{"compound": "amorphous Ga-Zn oxide (Ga:Zn = 2:1)", "system": "O atom (bonded to 2 Ga and 1 Zn; 2.45 Å from the defect) at interstitial H (charge -1; as H on metal; nearest metals Zn at 1.6 Å, Ga at 1.9 Å, Ga at 2.9 Å, Ga at 2.9 Å and Ga at 3.0 Å)", "method": "r²SCAN", "remark": "such values missed their lab check; a learned potential made the glass; usually not the lowest form at this charge; the sign means little, as η is near 1", "oxygen-17 quadrupolar coupling C_Q [MHz]": -4.33, "quadrupolar asymmetry parameter η_Q": 0.98}
{"compound": "non-crystalline Ga-Zn oxide of metal composition Ga:Zn = 5:1", "system": "O atom (bonded to 4 Ga; 3.10 Å from the defect) at interstitial H (charge -1; as H on metal; nearest metals Ga at 1.6 Å, Ga at 1.7 Å, Ga at 2.8 Å, Ga at 3.0 Å and Ga at 3.1 Å)", "method": "LAK on r²SCAN geometries", "remark": "such values missed their lab check; a learned potential made the glass; usually not the lowest form at this charge", "oxygen-17 quadrupolar coupling C_Q [MHz]": -1.38}
{"compound": "non-crystalline In-Ga oxide of metal composition In:Ga = 1:2", "system": "O atom (bonded to 3 Ga at 1.85 to 1.91 Å), defect-free, quenched sample 4", "method": "r²SCAN with semicore states", "remark": "such values missed their lab check; a learned potential made the glass", "oxygen-17 quadrupolar coupling C_Q [MHz]": 5.41}
{"compound": "amorphous In-Ga-Zn oxide (In:Ga:Zn = 2:3:1)", "system": "O atom (bonded to 1 In and 3 Ga; 3.05 Å from the defect) at interstitial H (charge +1; as a hydroxyl; nearest metals Ga at 2.5 Å, In at 2.6 Å, Ga at 2.7 Å, In at 2.9 Å and Ga at 2.9 Å)", "method": "HSE06 on r²SCAN geometries", "remark": "such values missed their lab check; a learned potential made the glass", "oxygen-17 quadrupolar coupling C_Q [MHz]": 4.78}
{"compound": "non-crystalline In-Ga oxide of metal composition In:Ga = 1:5", "system": "O atom (bonded to 3 Ga; 2.67 Å from the defect) at an O vacancy holding two H (charge 0; as two H on metals; the missing O was bonded to 3 Ga; nearest metals Ga at 1.9 Å, Ga at 2.0 Å, Ga at 2.1 Å, Ga at 3.7 Å and Ga at 3.9 Å)", "method": "LAK on r²SCAN geometries", "remark": "such values missed their lab check; a learned potential made the glass", "oxygen-17 quadrupolar coupling C_Q [MHz]": 5.13}
{"compound": "non-crystalline Ga-Zn oxide of metal composition Ga:Zn = 1:5", "system": "O atom (bonded to 1 Ga and 3 Zn; 3.26 Å from the defect) at interstitial H (charge -1; as H on metal; nearest metals Zn at 1.6 Å, Ga at 2.6 Å, Zn at 2.7 Å, Zn at 3.0 Å and Ga at 3.0 Å)", "method": "LAK on r²SCAN geometries", "remark": "such values missed their lab check; a learned potential made the glass; usually not the lowest form at this charge; includes a lasting rearrangement of the glass", "oxygen-17 quadrupolar coupling C_Q [MHz]": 2.57}
{"compound": "non-crystalline In-Zn oxide of metal composition In:Zn = 1:2", "system": "O atom (bonded to 4 Zn; 3.42 Å from the defect) at interstitial H (charge +1; as a hydroxyl; nearest metals Zn at 2.3 Å, Zn at 2.4 Å, Zn at 2.5 Å, In at 2.6 Å and Zn at 2.7 Å)", "method": "r²SCAN", "remark": "such values missed their lab check; a learned potential made the glass; includes a lasting rearrangement of the glass", "oxygen-17 quadrupolar coupling C_Q [MHz]": 2.16, "quadrupolar asymmetry parameter η_Q": 0.50}
{"compound": "non-crystalline In-Zn oxide of metal composition In:Zn = 1:1", "system": "O atom (bonded to 1 In and 3 Zn at 1.86 to 2.09 Å), defect-free, quenched sample 6", "method": "LAK on r²SCAN geometries", "remark": "such values missed their lab check; a learned potential made the glass", "oxygen-17 quadrupolar coupling C_Q [MHz]": 1.25}
{"compound": "amorphous In-Zn oxide (In:Zn = 2:1)", "system": "O atom (bonded to 4 In; 3.21 Å from the defect) at an O vacancy holding one H (charge +1; as H on metal; the missing O was bonded to 2 In and 1 Zn; nearest metals Zn at 1.8 Å, In at 2.1 Å, In at 2.6 Å, In at 3.7 Å and Zn at 3.8 Å)", "method": "LAK on r²SCAN geometries", "remark": "such values missed their lab check; a learned potential made the glass; includes a lasting rearrangement of the glass", "oxygen-17 quadrupolar coupling C_Q [MHz]": -2.51}
{"compound": "amorphous In-Ga-Zn-O (In:Ga:Zn = 3:2:1)", "system": "O atom (bonded to 1 Ga and 3 Zn; 3.35 Å from the defect) at an O vacancy (charge +2; the missing O was bonded to 1 In and 2 Ga; nearest metals Ga at 1.7 Å, In at 2.4 Å, Ga at 2.9 Å, Ga at 3.0 Å and In at 3.4 Å)", "method": "HSE06 on r²SCAN geometries", "remark": "such values missed their lab check; a learned potential made the glass; includes a lasting rearrangement of the glass", "oxygen-17 quadrupolar coupling C_Q [MHz]": 3.89}
{"compound": "amorphous In-Ga-Zn oxide (In:Ga:Zn = 2:1:1)", "system": "O atom (bonded to 3 In and 1 Zn; 2.43 Å from the defect) at an O vacancy holding one H (charge -1; as H on metal; the missing O was bonded to 1 In, 1 Ga and 1 Zn; nearest metals Ga at 1.5 Å, In at 1.8 Å, Zn at 2.1 Å, In at 3.6 Å and In at 3.6 Å)", "method": "HSE06 on r²SCAN geometries", "remark": "such values missed their lab check; a learned potential made the glass; it may ionize in a larger cell; metals trap two of the electrons, and in HSE06 such forms are almost never as stable as charge +1; the sign means little, as η is near 1", "oxygen-17 quadrupolar coupling C_Q [MHz]": -3.57}
{"compound": "amorphous In-Ga-Zn-O (In:Ga:Zn = 3:1:1)", "system": "O atom (bonded to 2 In, 1 Ga and 1 Zn; 3.99 Å from the defect) at interstitial H (charge -1; as H on metal; nearest metals In at 1.8 Å, In at 2.0 Å, Ga at 3.2 Å, Zn at 3.3 Å and Ga at 3.5 Å)", "method": "HSE06 on r²SCAN geometries", "remark": "such values missed their lab check; a learned potential made the glass; usually not the lowest form at this charge", "oxygen-17 quadrupolar coupling C_Q [MHz]": 2.62}